At the DFT (r2SCAN) level, an O atom (bonded to 1 In and 2 Zn; 1.66 Å from the defect) at an O vacancy (charge +2; the missing O was bonded to 1 In, 1 Ga and 1 Zn; nearest metals In at 1.7 Å, Zn at 2.1 Å, Zn at 3.0 Å, Ga at 3.1 Å and Ga at 3.4 Å) in amorphous InGaZnO4 (remark: such values missed their lab check; a learned potential made the glass; includes a lasting rearrangement of the glass) shows a quadrupole coupling C_Q of ¹⁷O of -5.71 MHz and a field-gradient asymmetry η of 0.73.